{"formula": "Pt4Fe2Cr", "sg": "C2/m", "xc": "DFT (r2SCAN)", "total magnetic moment per atom [μ_B/atom]": 0.61}
{"formula": "Ni3Mg10O16", "sg": "Cm", "xc": "hybrid DFT (HSE06)", "total magnetic moment per atom [μ_B/atom]": 0.00}
{"formula": "(010) M-type TaGdO4 surface", "xc": "DFT (r2SCAN)", "ionization potential [eV]": 7.66}
{"formula": "Ag32OsO2(N2SO2)7N2", "sg": "P1", "xc": "r2SCANh", "computed E_gap with SO coupling [eV]": 1.41, "calculated density [g/cc]": 6.59, "energy relative to competing phases [meV/atom]": 439}
{"formula": "NiZn10Si9P20", "sg": "I-4", "xc": "DFT (r2SCAN)", "rigidity modulus [GPa]": 48, "modulus of elasticity [GPa]": 124}
{"formula": "V3CuO9", "sg": "C2/c", "xc": "DFT (r2SCAN)", "bulk elastic modulus [GPa]": 44}
{"formula": "La2FeGaO6", "sg": "P21/c", "xc": "hybrid DFT (HSE06)", "E_form [eV atom⁻¹]": -2.76}
{"formula": "In8Au4Rh3Li", "sg": "Pm-3m", "xc": "DFT (r2SCAN)", "E_form [eV atom⁻¹]": -0.25}
{"formula": "BeMgSi2N4", "sg": "Pc", "xc": "DFT (r2SCAN)", "volume [A^3/atom]": 9.5}
{"formula": "Pd3SrBaP3", "sg": "Immm", "xc": "DFT (r2SCAN)", "calculated density [g/cc]": 6.63, "energy relative to competing phases [meV/atom]": 20, "crystal binding energy relative to isolated atoms [eV atom⁻¹]": 4.27, "electronic density of states at the Fermi level N(EF) [per eV per atom]": 0.29}
{"formula": "ZrSc2PbS6", "sg": "C2/m", "xc": "DD-r2SCANH with spin-orbit coupling", "minimum direct energy gap less the fundamental gap with the dielectric-dependent hybrid DD-r²SCANH [eV]": 0.27}
{"formula": "NiPr3Cl3", "sg": "I4132", "xc": "hybrid DFT (HSE06)", "remark": "4f levels left out", "computed band-gap energy [eV]": 0.00}